Calculated properties

1. tetragonal hafnium niobium nitride HfNbN2 in #123: GGA-PBEsol lowest optical phonon frequency at Γ (imaginary shown as negative) 114.2 1/cm
2. trigonal GaIn3Se3Te in #156: PBE+D3(BJ) cell parameter a 4.044 Å, c-axis length 16.60 Å, ρ_calc 5.500 g/cm³, mean NN distance 2.650 Å, d_min(In–first shell) 2.620 Å, longest In bond length in the first coordination shell 2.801 Å
3. tetragonal intermetallic Ti2CoAl3 in #99, under 7.5 GPa pressure: r²SCAN volume 13.8 Å³ per atom
4. LaNiAl in P-62m, on the lattice of LaNiZn: GGA-PBE density of states N(E) averaged over approximately EF ± 0.2 eV 0.842 states/eV per atom
5. trigonal ordered Sn0.25Ge0.125Si0.625 in #156: GGA-PBEsol formation energy from the elements 0.14 eV per atom
6. tetragonal chromium nitride CrN in #139, strained +2.25% in shear between [110] and [001]: GGA-PBE (remark: doubtful) density of states N(E) averaged over approximately EF ± 0.4 eV 0.502 states/eV per atom
7. manganese iron bromide MnFeBr4, free-standing 2D crystal, +4% in-plane uniaxial strain perpendicular to the shortest lattice vector, other dimensions fixed: LDA D(EF) 1.162 states/eV per atom, spin polarization ratio near the Fermi energy -100 %, highest spin magnetic moment among all atomic sites 4.337 Bohr magnetons
8. orthorhombic barium hafnium titanium oxide Ba3HfTi2O9 in #25, -1.6% uniaxial deformation along [010]: r²SCAN conduction-band effective mass 0.92 mₑ
9. cubic As4Ge3 in #220: GGA-PBEsol formation energy from the elements 0.18 eV per atom
10. hexagonal lanthanum vanadium molybdenum nitride La2VMoN4 in #187, (0001) in-plane biaxial strain of +3%: rSCAN volume 12.8 Å³ per atom
11. cubic magnesium manganese selenide MgMn2Se4 in #227, nonmagnetic calculation: WC (remark: doubtful) density of states N(E) averaged over approximately EF ± 0.4 eV 1.580 states/eV per atom
12. VWC2 in P-6m2, +4.5% shear strain between [1-100] and [0001]: GGA-PBEsol mean NN distance 2.036 Å, d_min(V–first shell) 2.036 Å, longest V bond length in the first coordination shell 2.081 Å
13. monoclinic ordered CdS0.75Se0.25 in #6: GGA-PBEsol calculated band gap 0.85 eV
14. CsCl-type BeNi: GGA-PBE volume 8.9 Å³ per atom
15. cubic intermetallic Ir3Pb in #221: AM05 lowest optical phonon frequency at Γ (imaginary shown as negative) 71.93 1/cm
16. rhombohedral ordered Cd0.5Hg0.5S in #160, +0.5% uniaxial deformation along [11-20]: Stillinger-Weber (force field) strain energy Es 0.175 meV/atom, tension-positive uniaxial stress 0.436 GPa
17. monoclinic ordered InP0.25As0.75 in #8: PET-MAD-S 1.6 (machine-learned potential) formation energy from the elements -0.38 eV per atom
18. tetragonal C7Si6Sn in #119, under biaxial strain of +2% in the (001) plane, other dimensions fixed: GFN1-xTB (tight binding) calculated smallest direct gap 1.984 eV
19. monoclinic lead zirconium tin sulfide Pb2ZrSnS6 in #8: r²SCAN volume 27.8 Å³ per atom
20. trigonal magnesium mercury zinc sulfide MgHg3Zn2S6 in #156: GGA-PBEsol (remark: doubtful: it includes the strain energy of another functional's geometry) formation energy from the elements -0.56 eV per atom
21. platinum telluride PtTe2, free-standing 2D crystal, +0.75% uniaxial strain along the shortest lattice vector: PBE+SOC reciprocal of the direction-averaged inverse hole effective mass 0.377 mₑ
22. monoclinic gallium aluminum phosphide Ga5AlP6 in #6, (001) in-plane biaxial strain of -3%: GFN1-xTB (tight binding) strain energy Es 20.38 meV/atom, half-trace of the in-plane stress tensor (compression negative) -5.140 GPa
23. trigonal ordered AlP0.5Sb0.5 in #156: GGA-PBEsol lowest optical phonon frequency at Γ (imaginary shown as negative) 63.93 1/cm
24. indium selenide InSe, free-standing 2D crystal: r²SCAN conduction band minimum below the vacuum level 4.24 eV